Calculated properties

- Ta2Ru (I4/mcm, #140): SCAN (remark: doubtful: it includes the strain energy of another functional's geometry) formation enthalpy -0.2 eV/atom
- Pb3Hg5S6Se2 (P3m1, #156), lattice parameters set to Cd3Hg5S6Se2 values: HISS theoretical band gap Eg 0.6 eV
- IrCuAl2 (Cmme, #67): DFT-PBEsol electronic density of states near the Fermi level (within about 0.2 eV) 0.080 states/eV per atom
- SrCoSi (P4/nmm, #129): r2SCAN+rVV10 theoretical band gap Eg 0.0 eV
- V2S3 (R-3c), at 4 GPa: hybrid DFT (HSE06) V/N 15 Å^3/atom
- Y4AsN3 (Pm-3m, #221): PET-OMat-S (machine-learned potential) VRH shear modulus G 85.34 GPa, VRH Young's modulus 208.9 GPa, highest Γ-point phonon frequency of the simulation cell 340.6 cm-1, Poisson's ratio (Hill) 0.224, longitudinal acoustic velocity (polycrystalline average) 6.545 km s⁻¹, vt (polycrystal) 3.904 km s⁻¹
- RbOsF6 (R-3, #148): SevenNet-0 (machine-learned potential) formation enthalpy -2.1 eV/atom
- BeAgVO4 (I-4): DFT (r2SCAN) formation enthalpy -2.2 eV/atom
- Ga2AlBP4 (R3m), -1.5% biaxial strain in the (11-20) plane: DFT (r2SCAN) (remark: doubtful) one-third of the trace of the high-frequency dielectric tensor 9.054, n_avg (long-wavelength limit, mean over directions) 3.009
- Ba2IrO4 (I4/mmm, #139), (110)-plane biaxial strain: -0.5%: hybrid DFT (HSE06) (remark: without LO-TO splitting) maximum zone-center phonon frequency (no LO-TO splitting) 590 cm-1
- MoAuZn (P4mm, #99): AM05 V/N 15 Å^3/atom
- ZrCuGa2 (P4/nmm, #129): hybrid DFT (HSE06) single-crystal elastic constant C33 166.4 GPa, single-crystal elastic constant C44 61.01 GPa, Poisson's ratio (Hill) 0.242, longitudinal acoustic velocity (polycrystalline average) 5.177 km s⁻¹, vt (polycrystal) 3.021 km s⁻¹, Debye temperature from elastic constants 390.6 K
- SnO (Pca21): r2SCAN+rVV10 cell length a 5.342 Å, b-axis lattice constant 5.618 Å, c 5.069 Å, mass density 5.883 g/cm^3, average nearest-neighbor distance ⟨dNN⟩ 2.102 Å [observed: SnO (tetragonal, P4/nmm): density 6.45 g/cm³ (298 K)]
- K2LiScI2Br4 (I4/m), +0.75% biaxial strain in the (110) plane: DFT (r2SCAN) V/N 32 Å^3/atom
- LuSc2InGaN5 (Imm2, #44): DFT-PBEsol (remark: doubtful: the cell and its end members may not have kept one structure) mixing energy relative to Sc3InGaN5 and Lu3InGaN5 in the Imm2 structure 14.76 meV atom⁻¹
- In2SbAsS6 (Pmn2_1, #31): DFT-PBEsol incompressibility 26 GPa
- BiCuOS (P4/nmm, #129): DFT-PBEsol V/N 16 Å^3/atom
- HfNb2Mo3 (Cmmm, #65): HSEsol theoretical band gap Eg 0.0 eV
- Sc6In3PN2 (C2/m, #12): DFT (r2SCAN) mass density 4.993 g/cm^3, average nearest-neighbor distance ⟨dNN⟩ 2.481 Å, cell length a 5.872 Å, b-axis lattice constant 10.18 Å, c 7.743 Å, lattice angle β of the conventional cell 104.7 degrees
- MoSi2C3 (P6_3mc, #186): MACE-MPA-0 (machine-learned potential) formation enthalpy 0.0 eV/atom
- Y2GeC (R-3m), on the lattice of Y2SnC: rMS-RPBEl theoretical band gap Eg 0.0 eV
- ScZrAl4 (F-43m, #216): DFT (r2SCAN) electronic density of states near the Fermi level (within about 0.2 eV) 0.362 states/eV per atom, direction-averaged ωp 2.800 eV, ρ × λ (directional average) 25.92 10⁻¹⁶ Ω m²
- NbZr2CN2 (I4mm), on the lattice of HfZr2CN2: rMS-RPBEl theoretical band gap Eg 0.0 eV
- TaTiNb4Si4 (P4/m, #83), (001)-plane biaxial strain: +0.5%: LDA (VWN) electronic density of states near the Fermi level (within about 0.2 eV) 0.572 states/eV per atom
- Ba2Fe2OSe2F2 (I4/mmm, #139): r2SCAN+SOC net magnetization 0.9 Bohr magnetons per atom
- Ba4Sr2ZrO8 (I4/mmm, #139): DFT (r2SCAN) conduction-band effective mass 0.62 m_e
- Ba2Rh2Zn (R-3m, #166), (0001)-plane biaxial strain: -1.6%: TASK electronic density of states near the Fermi level (within about 0.2 eV) 0.533 states/eV per atom
- Li2InAlSe4 (I-4, #82): PET-OMat-S (machine-learned potential) formation enthalpy -1.0 eV/atom
- B2 CoGa (Pm-3m), +2% uniaxial strain along [001]: DFT-PBEsol E_strain 1.046 meV atom⁻¹, stress along the uniaxial loading direction (positive for tension) 1.255 GPa
- A15 Nb3Ir: hybrid DFT (HSE06) theoretical band gap Eg 0.0 eV [observed: band gap 0 eV (A15, a metal, no gap)]
- SrLaCu2Sb2 (P-3m1, #164): DFT-PBEsol V/N 25 Å^3/atom
- CaLaAgGa (F-43m), on the lattice of CaLaCuGa: DFT (LDA) electronic density of states near the Fermi level (within about 0.2 eV) 0.633 states/eV per atom, avg. Fermi velocity vF 4.659 10⁵ m/s